Calculated properties

crystal, system, functional, remark, result
"hydroxylated α-cristobalite SiO₂(101) (single silanols, 4.9 OH/nm²)", "C atom (in C9H17N2O3Ti; bonded to H, O and 2 C; one of 2 alike) of the adsorbed product of the step O-Ti(C5H5)(NMe2)2* + O3 → O-Ti(NMe2)2(C5H5O3)* (earlier: TiCp(NMe2)3 binds at O-H and loses NMe2 as HNMe2), coverage 0.61 per nm²", r2SCAN on r2SCAN+rVV10 geometries, the product may have lower forms, "Bader effective charge of carbon in the ground state 0.41 e; final-state Bader charge of C, including the core-hole charge -0.57 e; increase in the adsorbate's Bader electron population with the core hole (an overestimate of the charge transfer) 0.08; range of initial-state C 1s core-level shifts among like atoms (max − min) 0.21 eV"
F-terminated Si(100)-(2×1) (one F per dimer atom), "C atom (in CO2; bonded to 2 O, and to Si of the surface) of reacted CO2 (inserted into a surface Si-Si bond), coverage 0.85 per nm²", r2SCAN on r2SCAN+rVV10 geometries, "other products may be lower; less sure, as electrons probably drifted into a level that the hole pulls down", "final-state Bader charge of C, including the core-hole charge 0.28 e; increase in the adsorbate's Bader electron population with the core hole (an overestimate of the charge transfer) 0.54"
adsorbate-free Ge(100) with buckled Ge-Ge dimers in a p(2×2) arrangement, "C atom (bonded to 3 H and Ga; one of 3 alike) of intact adsorbed GaMe3, coverage 0.78 per nm²", r2SCAN on r2SCAN+rVV10 geometries, "at best metastable, as a reacted form is lower", "Bader effective charge of carbon in the ground state -0.37 e; final-state Bader charge of C, including the core-hole charge -1.21 e; increase in the adsorbate's Bader electron population with the core hole (an overestimate of the charge transfer) 0.16; range of initial-state C 1s core-level shifts among like atoms (max − min) 0.25 eV"
Ru(0001) (clean surface), "C atom (in C14H18Ru; bonded to 3 H and C; one of 2 alike) of reacted Ru(EtCp)2 (rearranged), coverage 0.99 per nm²", r2SCAN on r2SCAN+rVV10 geometries, other products may be lower, Bader effective charge of carbon in the ground state 0.04 e; range of initial-state C 1s core-level shifts among like atoms (max − min) 0.06 eV
Cu(111) (clean surface), "C atom (bonded to 3 H and N; one of 8 alike) of intact adsorbed Zr(NMe2)4, coverage 0.67 per nm²", r2SCAN on r2SCAN+rVV10 geometries, -, "Bader effective charge of carbon in the ground state 0.34 e; final-state Bader charge of C, including the core-hole charge -0.78 e; increase in the adsorbate's Bader electron population with the core hole (an overestimate of the charge transfer) 0.44; range of initial-state C 1s core-level shifts among like atoms (max − min) 0.39 eV"
(0001)-oriented hexagonal La₂O₃ with a hydroxylated surface carrying 10.0 OH sites per nm², "C atom (in C2H6AlO; bonded to 3 H and C) of the adsorbed product of the step O-AlEt2* + H2O → O-AlEt(OH)* + C2H6 (earlier: AlEt3 monomer binds at O-H and loses Et as C2H6), coverage 0.83 per nm²", r2SCAN on r2SCAN+rVV10 geometries, "one of several forms of this termination; the surface is metastable, as it has a lower form; the product may have lower forms; a little less sure, as it converged slowly", "final-state Bader charge of C, including the core-hole charge -1.07 e; increase in the adsorbate's Bader electron population with the core hole (an overestimate of the charge transfer) 0.10"
"amorphous Si₂N₂O (NH₂: 1.7 nm⁻², OH: 3.4 nm⁻², NH: 3.4 nm⁻²)", "C atom (bonded to 3 F and C; one of 2 alike) of intact adsorbed hexafluoroacetylacetone (enol), coverage 0.85 per nm²", r2SCAN on r2SCAN+rVV10 geometries, "one small patch, and a learned potential made the glass; the surface is metastable, as it has a lower form; at best metastable, as a reacted form is lower", "Bader effective charge of carbon in the ground state 1.81 e; final-state Bader charge of C, including the core-hole charge 0.85 e; increase in the adsorbate's Bader electron population with the core hole (an overestimate of the charge transfer) 0.13; range of initial-state C 1s core-level shifts among like atoms (max − min) 0.10 eV"
hydroxylated α-Al₂O₃(0001) substrate with 5.1 × 10¹⁴ terminal and 5.1 × 10¹⁴ bridging OH groups per cm², "C atom (bonded to O and 2 C; one of 2 alike) of intact adsorbed acetylacetone (enol), coverage 0.73 per nm²", r2SCAN on r2SCAN+rVV10 geometries, "a bond of the surface opens; less sure, as electrons probably drifted into a level that the hole pulls down", "final-state Bader charge of C, including the core-hole charge -0.43 e; increase in the adsorbate's Bader electron population with the core hole (an overestimate of the charge transfer) 0.18"
"β-Si₃N₄(0001) (6.0 OH/nm², 6.0 NH/nm²)", "C atom (in C8H25N4Ti; bonded to 3 H and N; one of 8 alike) of reacted Ti(NMe2)4 (turned into C8H25N4Ti (with H from the slab, on O)), coverage 0.67 per nm²", r2SCAN on r2SCAN+rVV10 geometries, "the surface is metastable, as it has a lower form; other products may be lower", "Bader effective charge of carbon in the ground state 0.39 e; final-state Bader charge of C, including the core-hole charge -0.74 e; increase in the adsorbate's Bader electron population with the core hole (an overestimate of the charge transfer) 0.07; range of initial-state C 1s core-level shifts among like atoms (max − min) 0.79 eV"
amorphous HfO₂ bearing 6.7 OH groups per square nanometer, "C atom (in C4H10AlO; bonded to 3 H and C; one of 2 alike) of the adsorbed product of the step O-H* + AlMe2(OiPr) → O-AlMe(OiPr)* + CH4, coverage 0.84 per nm²", r2SCAN on r2SCAN+rVV10 geometries, "one small patch, and a learned potential made the glass; the product may have lower forms", "Bader effective charge of carbon in the ground state -0.03 e; final-state Bader charge of C, including the core-hole charge -1.11 e; increase in the adsorbate's Bader electron population with the core hole (an overestimate of the charge transfer) 0.10"
bare Co(0001), "C atom (bonded to 3 C and Pt) of intact adsorbed Pt(MeCp)Me3, coverage 1.19 per nm²", r2SCAN on r2SCAN+rVV10 geometries, "at best metastable, as a reacted form is lower", "Bader effective charge of carbon in the ground state -0.09 e; final-state Bader charge of C, including the core-hole charge -1.21 e; increase in the adsorbate's Bader electron population with the core hole (an overestimate of the charge transfer) 0.66"
bare Cu₂O(111) surface, "C atom (in CH3; bonded to 3 H, and to O of the surface) of reacted GaMe3 (split into C2H6Ga (on O) and CH3O (with O from the slab, with no bond to the surface)), coverage 0.81 per nm²", r2SCAN on r2SCAN+rVV10 geometries, "another termination may be more stable; the surface is metastable, as it has a lower form; includes a rearrangement of the slab; other products may be lower; less sure, as electrons probably drifted into a level that the hole pulls down", "final-state Bader charge of C, including the core-hole charge -0.59 e; increase in the adsorbate's Bader electron population with the core hole (an overestimate of the charge transfer) 0.62"
bare TiN(100) surface, "C atom (in CH3; bonded to 3 H, and to Ti of the surface) of the adsorbed product of the step InMe3 → InMe2* + Me*, coverage 0.86 per nm²", r2SCAN on r2SCAN+rVV10 geometries, the product may have lower forms, "Bader effective charge of carbon in the ground state -0.45 e; final-state Bader charge of C, including the core-hole charge -1.20 e; increase in the adsorbate's Bader electron population with the core hole (an overestimate of the charge transfer) 0.59"
surface-hydroxylated bixbyite-structured In₂O₃(111) bearing 3.4 bridge-bonded OH per nm², "C atom (in CHO2; bonded to H and 2 O) of the adsorbed product of the step OH* + HCOOH → O2CH* + H2O, coverage 0.56 per nm²", r2SCAN on r2SCAN+rVV10 geometries, the product may have lower forms, Bader effective charge of carbon in the ground state 1.68 e
fluorinated bixbyite Y₂O₃(111) with a bridging fluorine density of 3.1 × 10¹⁴ cm⁻², "C atom (in C5HF6O2; bonded to 3 F and C; C-F 1.33 to 1.38 Å, C-C 1.53 Å) of reacted hexafluoroacetylacetone (enol) (split into C5HF6O2 (on Y) and H (on O)), coverage 0.52 per nm²", r2SCAN on r2SCAN+rVV10 geometries, other products may be lower, Bader effective charge of carbon in the ground state 1.81 e
bare InP(110) surface, "C atom (bonded to H and 2 O) of intact adsorbed HCOOH, coverage 0.68 per nm²", r2SCAN on r2SCAN+rVV10 geometries, "less sure, as electrons probably drifted into a level that the hole pulls down", "final-state Bader charge of C, including the core-hole charge 0.47 e; increase in the adsorbate's Bader electron population with the core hole (an overestimate of the charge transfer) 0.65"
bare RuAl(110) surface, "C atom (bonded to H and 2 C, and to Al and Ru of the surface; one of 2 alike) of intact adsorbed RuCp2, coverage 1.00 per nm²", r2SCAN on r2SCAN+rVV10 geometries, "partly dissociated, with a bond stretched by over 18%; at best metastable, as a reacted form is lower", "Bader effective charge of carbon in the ground state -0.42 e; final-state Bader charge of C, including the core-hole charge -1.22 e; increase in the adsorbate's Bader electron population with the core hole (an overestimate of the charge transfer) 0.84"
Ta(110) (clean surface), "C atom (bonded to 3 F and C; one of 2 alike) of intact adsorbed hexafluoroacetylacetone (enol), coverage 0.81 per nm²", r2SCAN on r2SCAN+rVV10 geometries, -, "Bader effective charge of carbon in the ground state 1.81 e; final-state Bader charge of C, including the core-hole charge 0.81 e; increase in the adsorbate's Bader electron population with the core hole (an overestimate of the charge transfer) 0.59; range of initial-state C 1s core-level shifts among like atoms (max − min) 0.27 eV"
single C atom inserted into amorphous W₄N, "in one cell, at the highest saddle of the easiest endless path, with nearby atoms W 1.93, W 1.98, W 2.18, W 2.23, W 2.36 Å away", r2SCAN, a learned potential made the glass, q_Bader(C) -1.46 e; approximate volume change per added C atom 7.4 Å3; maximum host-atom displacement (W atom) 0.48 Å
Cl-terminated Si₀.₅Ge₀.₅(100)-(2×1) (one Cl per dimer atom), "C atom (in C4H10Al; bonded to 3 H and C; one of 2 alike) of reacted AlEt3 (split into C4H10AlCl (with Cl from the slab, with no bond to the surface) and C2H5 (on Si)), coverage 0.82 per nm²", r2SCAN on r2SCAN+rVV10 geometries, one random arrangement of the alloy; other products may be lower, "Bader effective charge of carbon in the ground state 0.03 e; final-state Bader charge of C, including the core-hole charge -1.09 e; increase in the adsorbate's Bader electron population with the core hole (an overestimate of the charge transfer) 0.10; range of initial-state C 1s core-level shifts among like atoms (max − min) 0.05 eV"
Al(111) (clean surface), "C atom (in C3NiO3; bonded to O and Ni; one of 3 alike) of the adsorbed product of the step Ni(CO)4 → Ni(CO)3* + CO*, coverage 0.91 per nm²", r2SCAN on r2SCAN+rVV10 geometries, the product may have lower forms, "Bader effective charge of carbon in the ground state 0.89 e; final-state Bader charge of C, including the core-hole charge 0.21 e; increase in the adsorbate's Bader electron population with the core hole (an overestimate of the charge transfer) 0.92"
F/AlN(0001) at θ = 0.75 F per surface Al, "C atom (bonded to 3 H and C) of intact adsorbed EtOH, coverage 1.00 per nm²", r2SCAN on r2SCAN+rVV10 geometries, the slab has an unscreened polarization field; a bond of the surface opens, "Bader effective charge of carbon in the ground state -0.01 e; final-state Bader charge of C, including the core-hole charge -1.12 e; increase in the adsorbate's Bader electron population with the core hole (an overestimate of the charge transfer) 0.08"
amorphous Ta₂O₅ bearing 4.7 OH groups per square nanometer, "C atom (in C6H15O3Ti; bonded to H, O and 2 C; one of 2 alike) of the adsorbed product of the step O-Ti(OiPr)3* + H2O → O-Ti(OH)(OiPr)2* + iPrOH (earlier: Ti(OiPr)4 binds at O-H and loses OiPr as iPrOH), coverage 0.79 per nm²", r2SCAN on r2SCAN+rVV10 geometries, "one small patch, and a learned potential made the glass; the surface is metastable, as it has a lower form; the product may have lower forms", "Bader effective charge of carbon in the ground state 0.51 e; final-state Bader charge of C, including the core-hole charge -0.54 e; increase in the adsorbate's Bader electron population with the core hole (an overestimate of the charge transfer) 0.12; range of initial-state C 1s core-level shifts among like atoms (max − min) 0.07 eV"
Mo(110) (clean surface), "C atom (in C8H20N2Si; bonded to 3 H and C; 3.1 Å above the adsorbate-free surface's top heavy atom; one of 2 alike) of reacted SiH2(NEt2)2 (split into C8H21N2Si (on Mo) and H (on Mo)), coverage 0.65 per nm²", r2SCAN on r2SCAN+rVV10 geometries, other products may be lower, "Bader effective charge of carbon in the ground state -0.04 e; final-state Bader charge of C, including the core-hole charge -1.13 e; increase in the adsorbate's Bader electron population with the core hole (an overestimate of the charge transfer) 0.50"
4H-SiC, "vacancy-Ti pair (VC–TiSi), 4H polytype, charge +2, on the C site with 4 Si at 1.88 to 1.90 Å and the Si site with 4 C at 1.88 to 1.89 Å, atom: C with 3 Si at 1.88 Å and 1 Ti at 2.00 Å, 2.0 Å from the defect", r2SCAN, the vacancy's electrons may be shared out unevenly, ground-state partial charge on carbon from Bader analysis -2.43 e; change in C Bader charge relative to the perfect crystal 0.30 e
clean m-ZrO₂(-111), "C atom (bonded to 2 H, O and C; one of 4 alike) of intact adsorbed Si(OEt)4, coverage 0.75 per nm²", r2SCAN on r2SCAN+rVV10 geometries, -, "Bader effective charge of carbon in the ground state 0.43 e; final-state Bader charge of C, including the core-hole charge -0.58 e; increase in the adsorbate's Bader electron population with the core hole (an overestimate of the charge transfer) 0.15; range of initial-state C 1s core-level shifts among like atoms (max − min) 0.15 eV"
bare diamond(100) with an (2×1) reconstruction of symmetric dimers, "C atom (bonded to 2 O and C, and to C of the surface) of intact adsorbed acetic acid, coverage 0.99 per nm²", r2SCAN on r2SCAN+rVV10 geometries, "a lower magnetic state wasn't used; at best metastable, as a reacted form is lower", "Bader effective charge of carbon in the ground state 1.00 e; final-state Bader charge of C, including the core-hole charge -0.02 e; increase in the adsorbate's Bader electron population with the core hole (an overestimate of the charge transfer) 0.64"
Pt(111) (clean surface), "C atom (in C12H9Co2O6; bonded to 3 H and C; one of 3 alike) of reacted dicobalt hexacarbonyl tert-butylacetylene (split into C12H9Co2O6 (on Pt) and H (on Pt)), coverage 0.94 per nm²", r2SCAN on r2SCAN+rVV10 geometries, other products may be lower, Bader effective charge of carbon in the ground state -0.03 e; range of initial-state C 1s core-level shifts among like atoms (max − min) 0.17 eV
Ir(111) (clean surface), "C atom (in C8H20N2Si; bonded to 3 H and C; one of 4 alike) of reacted SiH2(NEt2)2 (split into C8H20N2Si (on Ir) and 2 × H (on Ir)), coverage 0.63 per nm²", r2SCAN on r2SCAN+rVV10 geometries, "other products may be lower; a charge-transfer final state, so the main line may lie higher", "final-state Bader charge of C, including the core-hole charge -1.07 e; increase in the adsorbate's Bader electron population with the core hole (an overestimate of the charge transfer) 0.43"
amorphous InGaZnO₄ bearing 6.9 OH groups per square nanometer, "C atom (in a molecule with no bond to the surface; bonded to O and Mo; one of 6 alike) of intact adsorbed Mo(CO)6, coverage 0.86 per nm²", r2SCAN on r2SCAN+rVV10 geometries, "one small patch, and a learned potential made the glass; the surface is metastable, as it has a lower form", "Bader effective charge of carbon in the ground state 0.89 e; final-state Bader charge of C, including the core-hole charge 0.37 e; increase in the adsorbate's Bader electron population with the core hole (an overestimate of the charge transfer) 0.06; range of initial-state C 1s core-level shifts among like atoms (max − min) 0.13 eV"
"fluorinated w-ZnO(10-10), 11.9 F nm⁻²", "C atom (bonded to 2 H, C and S) of intact adsorbed EtSH, coverage 0.75 per nm²", r2SCAN on r2SCAN+rVV10 geometries, "the surface is metastable, as it has a lower form; a bond of the surface opens", "Bader effective charge of carbon in the ground state -0.08 e; final-state Bader charge of C, including the core-hole charge -1.09 e; increase in the adsorbate's Bader electron population with the core hole (an overestimate of the charge transfer) 0.13"